Computed values

Task: estimate the r2SCAN+rVV10 result for the reaction O-H* + HfI4 → O-HfI3* + HI at a full inhibitor layer of butylphosphonic acid (bound by BuPO3H2 + OH* → PC4H10O3* + H2O; 3.4 per nm²) on a-SiO2 with a surface OH coverage of 4.1 per nm² (in-plane cell area 1.45 nm²) (remark: not checked against measurements; one patch of a glass that a learned potential made; the separated products may be too high; the slab has a lower form).
Answer: reaction energy (from the separated reactants to the separated products) 0.35 eV